Calculated properties

Calculations on Ge on Si's site next to interstitial Co in diamond cubic Si in Fd-3m (charge +1, spin 1, about C2v symmetry) with r²SCAN on HSE06 geometries yield a total cobalt spin population of 1.65 electrons, a total germanium spin population of -0.01 electrons and a total silicon spin population of 0.36 electrons.